Computed values

bcc Fe (Im-3m), neutral vacancy (VFe), 32-atom cell, chemical potentials of the pure elements
functional: r²SCAN
defect formation enthalpy ΔHf: 1.98 eV
lab value: Fe (α, Im-3m): vacancy formation energy = 1.6 eV (paramagnetic)

scheelite HfGeO4, neutral Ge antisite on the Hf site (GeHf), 24-atom cell, chemical potentials of the pure elements
functional: SevenNet-l3i5 (machine-learned potential)
defect formation enthalpy ΔHf: 8.11 eV

ordered Zr0.75Ti0.25O2 (I-42m), neutral native O interstitial (O_i), 24-atom cell, chemical potentials of the pure elements
functional: r²SCAN
remark: doubtful: it includes the strain energy of another functional's geometry
defect formation enthalpy ΔHf: 1.99 eV

stannite Cu2CoSiS4, neutral Si vacancy (VSi), 32-atom cell, chemical potentials of the pure elements
functional: PET-OMat-S (machine-learned potential)
remark: not the ground state
defect formation enthalpy ΔHf: 2.68 eV